Compound  Space group  System  Method  Remark  Result
Ag3NbSe4  P-43m  at 300 K  r²SCAN+rVV10  -  median free path (heat carriers) 44 nm; median speed (heat carriers) 1.2 km/s; median lifetime (heat carriers) 28 ps
Sr7CaPd2O12  No. 155  electrons as charge carriers  HSE06 + spin-orbit coupling  -  Seebeck coefficient at 600 K (doping 1e+18 per cm³) -814 μV/K; Seebeck coefficient at 600 K (doping 1e+19 per cm³) -616 μV/K; Seebeck coefficient at 600 K (doping 1e+20 per cm³) -418 μV/K; Seebeck coefficient at 600 K (doping 1e+21 per cm³) -220 μV/K
Cu2ZnSnTe2Se2  No. 5  p-type transport  r²SCAN + spin-orbit coupling  The undoped crystal's own electrons and holes change the coefficient by 10 μV/K or more up to 10¹⁹ per cm³ at 300 K, up to 10²⁰ at 600 K and up to 10²⁰ at 900 K, and the second set's often at heavier doping and lower temperature too. Those values, of which some even have their sign reversed, hang on the gap, and on giving electrons and holes the same relaxation time. r2SCAN usually makes a gap too narrow. HSE06 gives these bands a gap of 0.50 eV  Seebeck coefficient at 600 K (doping 1e+18 per cm³) -68 μV/K; Seebeck coefficient at 600 K (doping 1e+19 per cm³) -27 μV/K; Seebeck coefficient at 600 K (doping 1e+20 per cm³) 165 μV/K; Seebeck coefficient at 600 K (doping 1e+21 per cm³) 93 μV/K
Hf5MnZn4  No. 123  -  PBEsol + spin-orbit coupling  -  resistivity rise at 300 K 0.36 % per K; resistivity at 77 K 6.9 μΩ cm; resistivity of 8nm wire along best of three axes at 300 K 61 μΩ cm; current weighted mean free path at 300 K 9.7 nm; Drude lifetime at 300 K 25 fs; electronic thermal conductivity by Wiedemann Franz at 300 K 18 W/(m K)
luzonite-type In0.25Ga0.75P  -  -  r²SCAN  -  Frohlich coupling (hole) 0.25; Frohlich coupling (electron) 0.14
ordered In0.75Al0.25Sb  No. 121  electrons as charge carriers  HSE06 + spin-orbit coupling  -  highest power factor over relaxation time (300 K) 7.9 ×10¹⁰ W/(m K² s); highest power factor over relaxation time (600 K) 27 ×10¹⁰ W/(m K² s); highest power factor over relaxation time (900 K) 53 ×10¹⁰ W/(m K² s)
Cu3TaTe2S2  No. 35  -  r²SCAN  -  rms displacement along one axis at 0 K (Cu) 0.050 Å; rms displacement along one axis at 0 K (Ta) 0.030 Å; rms displacement along one axis at 0 K (Te) 0.038 Å; rms displacement along one axis at 0 K (S) 0.050 Å
Na5Pr4Ge4O16F  No. 82  -  r²SCAN  -  electron Frohlich coupling 2.82; electron polaron binding 144 meV; electron polaron mass 0.83 m_e; mean longitudinal polar phonon 49 meV